First-principles data

FeMgTe2 [#156]; PBEsol (remark: doubtful); average DOS within approximately ±0.4 eV of the Fermi level: 0.954 states/eV per atom; spin polarization ratio near the Fermi energy: -70.41 %
WNb2Hf3N6 [#65]; PBE; average DOS within approximately ±0.4 eV of the Fermi level: 0.430 states/eV per atom
Ta2Si6CGe7 [P3m1]; PBE; average DOS within approximately ±0.4 eV of the Fermi level: 0.591 states/eV per atom
V4HfC3 [#194], under 5 GPa; rSCAN; average DOS within approximately ±0.4 eV of the Fermi level: 0.644 states/eV per atom
PbMo6Se4S4 [#2], (001) plane strained biaxially by +1%, remaining dimensions unchanged; PBE (remark: doubtful: the average over energy may be far from the value at the Fermi level itself, and can even change the other way); average DOS within approximately ±0.4 eV of the Fermi level: 0.454 states/eV per atom
RuCoNi2Si8 [Cm], +3% uniaxial strain along [100]; r²SCAN; average DOS within approximately ±0.4 eV of the Fermi level: 0.263 states/eV per atom
Sn4S4SeTe3 [#6]; PBE+D3(BJ); average DOS within approximately ±0.4 eV of the Fermi level: 0.311 states/eV per atom
Li2CaSi [P4/mmm], P4/mmm order with 67% unlike pairs; TPSS; average DOS within approximately ±0.4 eV of the Fermi level: 0.709 states/eV per atom
Al12Mo2NbTa [#47]; vdW-DF; average DOS within approximately ±0.4 eV of the Fermi level: 0.398 states/eV per atom
PtNiSi2 [Pm], +1.5% shear strain between [100] and [010]; PBEsol; average DOS within approximately ±0.4 eV of the Fermi level: 0.234 states/eV per atom; strain energy E_s: 0.965 meV atom⁻¹; τ_shear: 1.609 GPa
Al8IrCo2Fe [#123], under 4 GPa; SCAN; average DOS within approximately ±0.4 eV of the Fermi level: 0.518 states/eV per atom
TiPt7Si5Ge3 [Pm], +1.5% uniaxial strain along [100]; LDA; average DOS within approximately ±0.4 eV of the Fermi level: 0.406 states/eV per atom; strain energy E_s: 1.480 meV atom⁻¹; σ_uniaxial (tensile > 0): 1.967 GPa
Co6ZrNiGe5 [P-6m2]; rev-vdW-DF2 (remark: doubtful); average DOS within approximately ±0.4 eV of the Fermi level: 1.011 states/eV per atom; spin polarization ratio near the Fermi energy: -5.70 %
VHfTaC3 [P-3m1], +1.6% uniaxial strain along [0001]; rSCAN; average DOS within approximately ±0.4 eV of the Fermi level: 0.338 states/eV per atom
WSiC2 [#156], under +1.12% shear between [11-20] and [0001]; PBE; average DOS within approximately ±0.4 eV of the Fermi level: 0.333 states/eV per atom
Al5InN3As3 [#156], under 2 GPa; PBE+D3(BJ); average DOS within approximately ±0.4 eV of the Fermi level: 0.205 states/eV per atom